MgCaRb$_2$As$_2$ (space group P-4m2) was studied in r²SCAN, where its ε(0) equals 11.1.